[r²SCAN] AlP(001)/ZrVSi interface: energy per unit interface area = 0.28 J m⁻²
[r²SCAN] Si(111)/NiSi2 interface, with As segregation: energy per unit interface area = 0.36 J m⁻²
[r²SCAN] WP2 on β-Ga2O3(001): energy per unit interface area = 1.69 J m⁻²
[r²SCAN] SiGe(001)/La3S4 interface: energy per unit interface area = 0.81 J m⁻²
[r²SCAN] Rh2P on 4H-SiC(000-1): energy per unit interface area = 1.42 J m⁻²
[r²SCAN] AlGaN2(000-1)/Rh2Si interface: energy per unit interface area = 2.18 J m⁻²
[r²SCAN] O-terminated diamond(001)/WIr interface: energy per unit interface area = -0.28 J m⁻²
[r²SCAN] Gd on Si(111): energy per unit interface area = -1.72 J m⁻²
[r²SCAN] ZnO(000-1)/AuGa2 interface: energy per unit interface area = 0.73 J m⁻²
[r²SCAN] diamond(111)/Cu3Se2 interface: energy per unit interface area = 3.36 J m⁻²
[r²SCAN] ZnO(000-1)/RuO2 interface: energy per unit interface area = 1.68 J m⁻²
[r²SCAN] ZnTe(001)/LaPt5 interface: energy per unit interface area = 0.46 J m⁻²
[r²SCAN] Hf3Rh5 on diamond(110): energy per unit interface area = 4.08 J m⁻²
[r²SCAN] InAlP2(001)/Na interface: energy per unit interface area = -0.39 J m⁻²
[r²SCAN] GaN(000-1)/Cu2Sb interface: energy per unit interface area = 1.35 J m⁻²
[r²SCAN] Ge(001)/Ti2Ga interface: energy per unit interface area = 0.39 J m⁻²